Simulation summary

a Ge dangling bond (backed by two Ge and one Si) with P in place of the Ge near the interface of SiO2 on relaxed Si0.25Ge0.75(001) (0.5 Å into the Si0.25Ge0.75 from interface 2) was studied in HISS (remark: one site in one model; not checked against measurements), where its passivation reaction energy (negative if exothermic) exchanging atoms with black P and Ge (Fermi level at mid-gap of Si0.25Ge0.75) equals -1.07 eV.